According to r²SCAN ΔSCF, an In atom (neighbours O at 2.15, 2.16, 2.25, 2.34 and 2.42 Å; H at 1.79 Å; nearest metal Zn at 3.06 Å; 1.79 Å from the defect) at an O vacancy holding one H (charge -1; as H on metal; the missing O was bonded to 1 In, 1 Ga and 1 Zn; nearest metals In at 1.8 Å, Zn at 1.9 Å, Ga at 2.1 Å, In at 2.7 Å and In at 3.5 Å) in amorphous InGaZnO4 (remark: not checked against measurements; a learned potential made the glass; it may ionize in a larger cell; metals trap two of the electrons, and in HSE06 such forms are almost never as stable as charge +1; without the cell's charged background, about 0.2 eV higher per unit of positive charge) has an In 3d XPS binding energy shift vs. the mean over In atoms in the defect-free film of -0.28 eV.